Formula & Symmetry & Case & Method & Remark & Formation energy [eV] \\
\hline
TaIr5Al4 & P4/mmm & neutral Al-on-Ir antisite (8-fold site), 40-atom cell, from the pure elements & PET-MAD-S 1.6 (machine-learned potential) & - & 2.2 \\
orthorhombic Al9 Nb1 Ti2 & Immm & neutral Ti vacancy, 36-atom host supercell, chemical potentials taken from the elemental phases & hybrid DFT (HSE06) & doubtful: it includes the strain energy of another functional's geometry & 2.6 \\